DFT results

With DFT (PBEsol), we obtain for NiMn$_2$Pt$_6$Fe$_3$ in C2/m, monoclinic (remark: not the ground state) a mean separation ⟨d⟩ between nickel and its 12 closest neighbors of 2.661 angstrom and a mean separation ⟨d⟩ between manganese and its 12 closest neighbors of 2.687 angstrom.

Calculations on NiCu$_2$Pt$_3$Nb$_6$ in C2/m, monoclinic with r2SCAN meta-GGA yield a mean separation ⟨d⟩ between nickel and its 12 closest neighbors of 2.787 angstrom and a mean separation ⟨d⟩ between copper and its 12 closest neighbors of 2.797 angstrom.

Calculations on Pt$_3$NiTi in Cm, monoclinic with r2SCAN meta-GGA yield a mean separation ⟨d⟩ between nickel and its 12 closest neighbors of 2.716 angstrom and a mean separation ⟨d⟩ between platinum and its 12 closest neighbors of 2.733 angstrom.

With r2SCAN meta-GGA, we obtain for Nb6Pt3CuNi2 in C2/m a mean separation ⟨d⟩ between nickel and its 12 closest neighbors of 2.782 angstrom and a mean separation ⟨d⟩ between copper and its 12 closest neighbors of 2.793 angstrom.

Calculations on Cu$_8$RhNi in P2/m, monoclinic with DFT (PBEsol) yield a mean separation ⟨d⟩ between nickel and its 12 closest neighbors of 2.539 angstrom and a mean separation ⟨d⟩ between rhodium and its 12 closest neighbors of 2.550 angstrom.

With DFT (PBEsol), we obtain for PdNi$_2$Ti$_2$ in C2/m, monoclinic a mean separation ⟨d⟩ between nickel and its 12 closest neighbors of 2.642 angstrom and a mean separation ⟨d⟩ between palladium and its 12 closest neighbors of 2.675 angstrom.

With r2SCAN meta-GGA, we obtain for PdPtNi$_2$V$_2$ in Pmm2, orthorhombic a mean separation ⟨d⟩ between nickel and its 12 closest neighbors of 2.619 angstrom.

Calculations on Ni$_3$FeMn$_4$ in Fmm2, orthorhombic with DFT (PBEsol) (remark: doubtful) yield a mean separation ⟨d⟩ between nickel and its 12 closest neighbors of 2.439 angstrom.

Calculations on AgNiPt$_8$ in P2/m, monoclinic with DFT (PBEsol) yield a mean separation ⟨d⟩ between nickel and its 12 closest neighbors of 2.717 angstrom and a mean separation ⟨d⟩ between silver and its 12 closest neighbors of 2.736 angstrom.

Calculations on InAgNiAu in F222, orthorhombic with DFT (PBEsol) yield a mean separation ⟨d⟩ between nickel and its 12 closest neighbors of 2.827 angstrom.

Calculations on NiFe$_3$Mn$_4$ in Fmm2, orthorhombic with DFT (PBEsol) yield a mean separation ⟨d⟩ between nickel and its 12 closest neighbors of 2.428 angstrom.